According to PBEsol, orthorhombic ordered In0.5Al0.5P0.5Sb0.5 (space group Pmm2, No. 25) (P = 2 GPa) has a calculated band gap of 0.34 eV.